DFT results

With hybrid DFT (HSE06), we obtain for the (010) surface of TaNiGe (Pnma) (5.6 Å film) a density of states within about 0.2 eV of the Fermi level of 0.463 states/eV per atom.

Calculations on In₂AlAs₃(10-10) surface (P-3m1, no. 164) (6.8 Å film) with MACE-MPA-0 (machine-learned potential) yield a surface energy of 0.25 J/m2.

With PET-OMAD-S (machine-learned potential), we obtain for Hf3Ti4CN6 (R3m) an elastic constant C44 of 190.8 GPa and a Poisson's ratio (Hill average) of 0.239.

Calculations on trirutile Cr₂TeO₆(001) surface (13.7 Å film) with DFT (PBEsol) yield a work function of 6.52 eV.

With DFT (PBEsol), we obtain for the In(Zn) defect in CaZn₂GaAl (I-4m2, no. 119) (1 in 10) a density of states within about 0.4 eV of the Fermi level of 0.322 states/eV per atom.

With hybrid DFT (HSE06), we obtain for Zr₂ZnSi(010) surface (Amm2, no. 38) (7.6 Å film) a work function of 3.83 eV.

With DFT (PBEsol), we obtain for TaV₂Ge₆ (C222, no. 21) (remark: without LO-TO splitting) a top optical phonon of 281 cm-1.

With r2SCAN+SOC, we obtain for U₂Ru₂Sn(100) surface (P4/mbm, no. 127) (3.7 Å film) (remark: doubtful: it includes the strain energy of another functional's geometry) a surface energy of 1.80 J/m2.